Crystal; Symmetry; System; Method; Remark; Result; expt.
NaTiF5; P21/m; -; r²SCAN+rVV10; -; "mass density 2.93 g/cm³; energy of cohesion 4.99 eV atom⁻¹"; -
FeNaSe; P4/nmm; -; a learned potential, which relaxed it where DFT didn't; -; "MLIP-relaxed volume 17.92 Å³/atom; MLIP formation energy of the MLIP-relaxed structure -0.591 eV atom⁻¹; ΔE_hull from MLFF-only structural relaxation 191 meV atom⁻¹"; -
TaCs3S4; I-43m; -; G0W0 with the Bethe-Salpeter equation (from r²SCAN); -; "theoretical optical energy gap from BSE on top of G0W0 3.47 eV; lowest direct exciton energy (G0W0+BSE) 3.47 eV; theoretical exciton binding energy included in the optical gap 1.20 eV"; -
half-Heusler TiPtSn; F-43m; -; HSE06 hybrid DFT; -; theoretical band gap Eg 1.31 eV; -
RuKF4; P21/c; -; r2SCAN meta-GGA; the magnetic order is undecided; net magnetic moment μ 0.17 μB per atom; -
CaAgBi; P63mc; -; r2SCAN meta-GGA; -; B0 50 GPa; -
ThCr2Si2-type Co2LaSi2; -; -; DFT (PBE); -; "mass density 6.44 g/cm³; energy relative to competing phases -55 meV atom⁻¹; energy of cohesion 5.40 eV atom⁻¹; total density of states (TDOS) at EF 0.66 per eV per atom"; -
Ni2Ti3Si; Fd-3m; -; r2SCAN meta-GGA; -; "maximum on-site magnetic moment 0.42 Bohr magnetons; magnetisation μ0M 0.28 T; unsigned degree of spin polarisation at EF 35 %; lowest energy among non-FM spin configurations, referenced to FM 9 meV per magnetic atom"; -
CrAl3O6; R3; -; r2SCAN meta-GGA; -; "maximum on-site magnetic moment 2.40 Bohr magnetons; magnetisation μ0M 0.00 T; lowest energy among non-FM spin configurations, referenced to FM -2 meV per magnetic atom"; -
tripotassium phosphide; P63/mmc; start: r²SCAN; GW (G0W0 from r²SCAN); -; theoretical band gap Eg 1.10 eV; -
Mg4KSb3; R-3m; -; DFT (PBE); -; "mass density 3.34 g/cm³; energy of cohesion 2.34 eV atom⁻¹"; -
U5BP2S2; R-3m; -; r2SCAN meta-GGA; -; theoretical band gap Eg 0.00 eV; -
hexagonal dinickel phosphide; -; -; r2SCAN meta-GGA; -; "shear modulus of elasticity 42 GPa; Young modulus 119 GPa"; -
InTlSr2; Fm-3m; -; r2SCAN meta-GGA; -; B0 29 GPa; -
BiGa3InSb3; R3m; -; r²SCAN+rVV10; -; volume 30.7 Å³/atom; -
zinc-blende cobaltous oxide; -; -; r²SCAN+U+rVV10; -; "maximum on-site magnetic moment 2.43 Bohr magnetons; magnetisation μ0M 0.00 T; lowest energy among non-FM spin configurations, referenced to FM -95 meV per magnetic atom"; CoO (rock salt, Fm-3m): ordered moment = 3.7 μB (for Co)